* monoclinic Li4MgZr3N6 (space group Cm), neutral vacant N site, N-rich: r2SCAN formation energy 4.2 eV